formula  space group  case  theory  volume [Å³/atom]
Rb2TlPO4  I-42m, #121  -  HSE06 hybrid DFT  20.0
Fr2PdH6  Fm-3m, #225  at 2 GPa  r²SCAN+SOC  19.0
PdCu4As  F-43m, #216  -  WC  13.1
Rb4SSe  P4/mmm  +0.5% biaxial strain in the (001) plane  r2SCAN meta-GGA  41.5